Cl-terminated Si(100)-(2×1) (one Cl per dimer atom), one impact of a neutral 50 eV Ar atom, incident at 30° from the normal, on a line that passes 1.64 Å from Cl 1.9 Å above the top and 1.67 Å from Si at the top, slab at 0 K, at the moment of the greatest force on the projectile by PBEsol on r2SCAN geometries (remark: not checked against measurements; one trajectory, not a mean) -> potential energy (relative to the slab at rest and the projectile far away) 21.52 eV
fluorinated monoclinic HfO2(-111) surface with 18.3 F atoms per nm², one impact of a neutral 75 eV Ar atom, impinging normally, impact parameters 1.14 Å (F, 1.0 Å above the top) and 1.30 Å (Hf, 0.5 Å below the top), slab 0 K, at the peak-force instant for the projectile by DFT (r2SCAN) (remark: not checked against measurements; one trajectory, not a mean) -> potential energy (relative to the slab at rest and the projectile far away) 25.40 eV
rearranged form of bare β-Si3N4(0001), one impact of a neutral 5 eV H atom, incident along the normal, aimed at a point 0.1 Å from the highest Si atom, on a line that passes 0.10 Å from Si 0.6 Å below the top and 1.66 Å from N at the top, slab at 0 K, at the moment of the greatest force on the projectile by HSE06 on r2SCAN geometries (remark: not checked against measurements; one trajectory, not a mean) -> potential energy (relative to the slab at rest and the projectile far away) 5.11 eV